- solid Al(hmds)(C7H13N)H2 (C7H13N has SMILES C1CN2CCC1CC2), molecular solid, P21/c, 4 f.u. per primitive cell, assumed isostructural with the gallium analogue: rev-vdW-DF2 average length of the Al–N bonds 1.951 Å, shortest intermolecular H···H distance 2.20 Å, smallest intermolecular C–H separation 2.84 Å, smallest intermolecular Si–H separation 3.34 Å, smallest intermolecular Al–C separation 4.11 Å
- a 2-atom Ir cluster on bare InP(110), lowest form found, including any reaction with the surface: rev-vdW-DF2 (remark: the same calculation in r2SCAN+rVV10 missed its lab check; an atom lies within the surface; it reacts with the surface, and a lower structure may well be missing) cluster binding energy per atom vs. separated adatoms on the surface (positive = bound) 1.57 eV, formation energy per atom relative to the bulk metal 0.61 eV, E_bind per atom, free-atom reference (positive = stable) 7.10 eV
- bare Mo(110) versus amorphous Si3N4 with 4.3 NH2 and 4.3 NH per nm², initial uptake of MoCl5 after the inhibitor aniline (100 Pa; a full layer wherever it stays), precursor at 10 Pa: transition-state theory on rev-vdW-DF2//r²SCAN+rVV10 (no better than guessing on published processes) (remark: this method missed its lab check on sticking probabilities; first steps on ideal surfaces, not a film's selectivity; one patch of a glass that a learned potential made; the limits are for a further step that takes 1 s or no time; the slab has a lower form; this approach missed its lab check on selectivity; uptake on Si3N4 may be too high) lower limit of the common logarithm of the Mo(110)-to-Si3N4 uptake-rate ratio at 250 °C -2.9, lower limit of the common logarithm of the Mo(110)-to-Si3N4 uptake-rate ratio at 550 °C -3.2, upper estimate of log10 of the uptake rate on Mo(110) relative to Si3N4 at 250 °C 0.0, upper estimate of log10 of the uptake rate on Mo(110) relative to Si3N4 at 550 °C -2.2
- gas-phase dissociative ionization e⁻ + GaMe2(SH) → GaMe2⁺ + SH + 2 e⁻: PBE0-D3(BJ)//ωB97X-D3(BJ) (remark: not checked against measurements) thermodynamic threshold (T = 0 K) 9.68 eV
- bare TiN(100), reaction Ru(PhEt)(Et-chd) → Ru(PhEt)* + Et-chd* (Ru(PhEt)(Et-chd) = (1-ethyl-1,4-cyclohexadiene)(ethylbenzene)ruthenium) at a full inhibitor layer of aniline (bound by aniline → C6H6N* + ½ H2; 4.5 per nm²), less one molecule per cell,, 1.78 nm² cell: rev-vdW-DF2//r²SCAN+rVV10 (remark: not checked against measurements; a higher saddle may lie on the way; from a constrained structure, not a true saddle) E_TS relative to the separated reactants 1.96 eV, inhibitor-induced shift in transition-state energy (inhibited minus uninhibited surface, each at its best site) 1.57 eV
- OsAl (space group Pm-3m, #221), randomly distributed Os vacancies, 12% of Os sites, equivalent to 6.1 per 100 total lattice sites: DFT-PBEsol typical nearest-neighbour Os–Os separation 2.93 Å, typical distance d(Os–Al) to the closest Al atom 2.56 Å, typical nearest-neighbour Al–Al separation 2.90 Å
- gaseous MoO2I, name: iododioxomolybdenum: CCSD(T)//ωB97X-D3(BJ) (remark: not checked against measurements; probably a little low, as the bonds to iodine come out too short) vertical first electron affinity 2.12 eV, vertical electron detachment energy of the anion 2.75 eV
- m-HfO2, N(i): r²SCAN with HSE06 band edges (remark: a lower state may be missing; a charge may not be stable; the host's gap may be too narrow) E(1+/0) - E_VBM 2.33 eV, E_CBM - E(1+/0) 3.35 eV, E(0/1-) - E_VBM 2.50 eV, E_CBM - E(0/1-) 3.18 eV
- H-covered GaN(0001), with one Si atom in the nearest like top site that isn't bonded to the site, reaction H* + H* → H2(g) (recombinative desorption) at two neighbouring top atoms (Ga-H and Ga-H), 75% H coverage of the top-layer atoms, lateral cell area 1.05 nm²: HSE06-D3(BJ)//r²SCAN+rVV10 (remark: r2SCAN+rVV10 missed its lab check on barriers) reaction barrier 2.16 eV, reverse barrier from the adsorbed products 0.07 eV
- the gas-phase dissociative electron attachment e⁻ + ZnCl2(NMe3) → ZnCl2⁻ + NMe3: B2GP-PLYP-D3(BJ)//ωB97X-D3(BJ) (remark: not checked against measurements) thermodynamic threshold (T = 0 K) 0.05 eV
- H2O on an isolated h-BN monolayer (no support), non-dissociative adsorption, θ = 0.74 nm⁻²: RPBE-D3//r²SCAN+rVV10 (remark: not checked against measurements) E_ads (negative for stable adsorption) -0.14 eV
- one Li atom on free-standing monolayer h-BN with a 21.8° tilt boundary of pentagons and heptagons, with B-B bonds: HSE06+rVV10 on r²SCAN+rVV10 geometries (remark: the same calculation in r2SCAN+rVV10 missed its lab check) maximum binding energy over all sites, relative to the free atom (positive = bound) 0.80 eV, transition-state energy relative to the isolated atom, for passage through the sheet 1.79 eV, energy relative to an adatom on the pristine sheet at its deepest site -0.66 eV, energy change from an adatom on the pristine sheet to the transition state for crossing the sheet 1.93 eV
- W5Si3 (space group I4/mcm, #140), C(i): DFT (r2SCAN) (remark: not checked against measurements) formation energy relative to the most stable C site in the extreme W-rich limit, where a native defect has zero formation energy 0.85 eV, formation energy relative to the most stable C site in the extreme Si-rich limit, where a native defect has zero formation energy 0.43 eV, E_f − E_f,min for C sites at mid-range chemical potentials 0.26 eV
- hydrogenated amorphous silicon carbide (a-SiC:H, 42 at.% H, Si40C44H60 cell), reaction Si-H + HF → Si-F + H2 of one molecule with one Si-H bond, at one 1.49 Å bond selected for a low transition-state energy, attacked Si coordinated by H (1.49 Å) and three C (1.85, 1.93 and 1.97 Å), leaving H by 1 Si: transition-state theory on r²SCAN+rVV10 (remark: not checked against measurements; the glass is a bond-switching model; may be several orders of magnitude too high; no tunnelling or back reaction) log10 rate coefficient (s⁻¹, molecule already at the bond, 25 °C) -6.6, base-10 logarithm of the per-bond reaction rate in s⁻¹ under equilibrium with the gas phase (p = 1 bar, T = 25 °C) -7.7
- BaPdAs (space group P-6m2), r2SCAN structure: DFT (r2SCAN) (remark: without dispersion, so weakly bound layers or chains may lie too far apart) resistivity–mean free path product for transport along a, constant-λ approximation 12.9 ×10⁻¹⁶ Ω m², ρ₀λ product along c (constant mean free path approximation) 111 ×10⁻¹⁶ Ω m², resistivity-mean free path product ρλ in the constant-λ approximation (from the orientationally averaged conductivity) 18.3 ×10⁻¹⁶ Ω m²
- Ta in place of Hf at the 180° domain wall on (010) in polar orthorhombic (Pca21) HfO2, with the tetragonal pattern kept and the polar layers in register, charge +1, defect at (0, 0, 0) of the non-polar parent's cell, one defect per 53 Å² of wall: r²SCAN+rVV10 min. Ta bond length (most stable DW site) 1.91 Å, Ta Bader charge at the energetically favored wall site 3.05 e, shortest bond length of Ta in the energetically favored domain 1.92 Å, Bader charge of Ta in its preferred domain 3.05 e
- the gas-phase reaction TiH(OEt)3 → Ti(OEt)2 + EtOH: PBE0-D3(BJ) (remark: not checked against measurements) molar enthalpy of reaction, Δ_rH_m, at 298 K 260.9 kJ/mol, entropy change of the reaction at 298 K and 1 bar 180 J/(mol K)
- YRh2Si (space group P63/mmc, #194), geometry optimized at the r²SCAN level: hybrid DFT (HSE06) ballistic conductance per unit area across the (0001) plane 0.444 ×10¹⁵ S/m², ballistic conductance per unit area across the (10-10) plane 0.143 ×10¹⁵ S/m², ballistic conductance per unit area across the (11-20) plane 0.143 ×10¹⁵ S/m², ballistic conductance per unit area across the (10-11) plane 0.197 ×10¹⁵ S/m²
- cyclo[C(CH2CH3)(SiI)CHCHCHCH] adsorbed on Si-terminated CoSi2(111): r²SCAN+rVV10//rev-vdW-DF2 (remark: the same calculation in rev-vdW-DF2 missed its lab check) formation energy ΔE_f with respect to gaseous CH4, SiH4, HI and H2 5.62 eV
- Σ41 (338)[1-10] symmetric tilt grain boundary in bcc Mo: RPBE (remark: not checked against measurements) W_sep 4.04 J/m²
- α-Ga2O3 (space group R-3c, #167), oxygen monovacancy (V_O), [defect] = 1×10²⁰ cm⁻³, q = +2, ignoring scattering from mobile carriers: r²SCAN + T-matrix and Boltzmann transport (remark: this method missed its lab check on dopants that give free carriers; the defect's scattering is probably a little low; the change in the bonds probably reaches beyond the atoms calculated; a lower structure may have been missed; this charge state may not be the stable one) lattice thermal conductivity perpendicular to the c axis at 300 K 13.8 W/(m·K), κ_L ∥ c at 300 K 14.4 W/(m·K)
- HCl-covered rutile SnO2(110) (0.8 HCl/nm², initially bare), 1.29 nm² supercell: r²SCAN+rVV10 (remark: sensitive to the slab's thickness) HOMO level of the slab's upper half relative to vacuum -7.85 eV, lowest unoccupied state in the upper half of the slab, referenced to the vacuum level -6.38 eV
- gas-phase dissociation BH3(NHMe2)⁺ → BH3⁺ + HNMe2: ωB97M-V//ωB97X-D3(BJ) (remark: not checked against measurements) D(0 K) 4.52 eV
- reaction ZnCl(NH2)⁺(g) → Zn(NH2)(g) + Cl⁺(g): ωB97M-V//ωB97X-D3(BJ) (remark: not checked against measurements) D(0 K) 8.20 eV
- SiCl3CH3(ads) → CH3(ads) + SiCl3(ads) on TaSi2(10-12) with Si termination: harmonic transition-state theory on r²SCAN+rVV10//rev-vdW-DF2 (remark: the same calculation in rev-vdW-DF2 missed its lab check on barriers) decadic logarithm of the forward rate coefficient in s⁻¹ at 200 °C -6.1, decadic logarithm of the forward rate coefficient in s⁻¹ at 300 °C -3.0, decadic logarithm of the forward rate coefficient in s⁻¹ at 400 °C -0.7, log10 k_b (s⁻¹ per site, unit coverages) at 300 °C -7.0, log10 of the reaction probability per gas-surface collision at 300 °C -15.6
- one Fe atom on free-standing monolayer h-BN with a single B vacancy: HSE06+rVV10 on r²SCAN+rVV10 geometries (remark: the same calculation in r2SCAN+rVV10 missed its lab check) maximum binding energy over all sites, relative to the free atom (positive = bound) 8.46 eV, transition-state energy relative to the isolated atom, for passage through the sheet -7.51 eV, energy relative to an adatom on the pristine sheet at its deepest site -8.47 eV, energy change from an adatom on the pristine sheet to the transition state for crossing the sheet -7.52 eV
- gaseous ZrCp2Me, name: bis(cyclopentadienyl)(methyl)zirconium: binary-encounter-Bethe (BEB) theory on Hartree-Fock orbitals with an ωB97M-V threshold (remark: not checked against measurements; Hartree-Fock's electronic state may differ from DFT's) σ_ion (total, electron impact, 50 eV) 28.5 Å², σ_ion (total, electron impact, 70 eV) 29.8 Å², σ_ion (total, electron impact, 100 eV) 28.7 Å², σ_ion (total, electron impact, 200 eV) 22.6 Å², σ_ion (total, electron impact, 500 eV) 13.1 Å², σ_ion (total, electron impact, 1000 eV) 7.94 Å²
- HfZrO4 (space group Pc, #7), Al(Zr), polar orthorhombic phase, Hf and Zr in alternate (001) planes, charge +1, spin 1, about C1 symmetry, nucleus: O with 2 Hf at 2.02 to 2.21 Å and 1 Zr at 2.15 Å, 2.65 Å from the atom with the most spin: hybrid DFT (HSE06) (remark: a lower, rearranged state exists) PAW-sphere p spin population of the atom 0.053 electrons
- Ti in place of one Si atom 2.8 Å below the Si/Ti-terminated C54-TiSi2(131) surface, a < b < c setting: BEEF-vdW on rescaled rev-vdW-DF2 geometries (remark: the same calculation in rev-vdW-DF2 missed its lab check on pure metals) formation energy of substitutional Ti on the Si site (referenced to the elemental solids) 0.57 eV, segregation energy ΔE_seg referenced to a like site 4.6 Å beneath the surface (negative values favour this site) -0.28 eV
- sigma-5 (310)[001] symmetric tilt grain boundary in fcc Cu with Ga impurity, one Cu atom replaced by solute per 0.81 nm² of GB, 1.6 Å from the boundary plane: DFT (r2SCAN) (remark: this method missed its lab check) E_seg relative to a substitutional site in bulk Cu (negative if bound) -0.08 eV
- amorphous InGaZnO_x (In/Ga/Zn molar ratio 1/3/2), O atom (bonded to 2 Ga and 1 Zn; 3.67 Å from the defect) at an O vacancy holding one H (charge -1; as H on metal; the missing O was bonded to 1 In, 1 Ga and 2 Zn; nearest metals Zn at 1.4 Å, Ga at 1.6 Å, Zn at 2.3 Å, In at 2.4 Å and Ga at 3.4 Å): LAK on r²SCAN geometries (remark: such values missed their lab check; a learned potential made the glass; it may ionize in a larger cell; metals trap two of the electrons, and in HSE06 such forms are almost never as stable as charge +1) C_Q(¹⁷O) 4.06 MHz
- dissociative (e,2e) reaction of gas-phase TiCl4(AsH3) leading to neutral TiCl3(AsH3) and the Cl⁺ ion: PBE0-D3(BJ)//ωB97X-D3(BJ) (remark: not checked against measurements) thermodynamic threshold (T = 0 K) 16.28 eV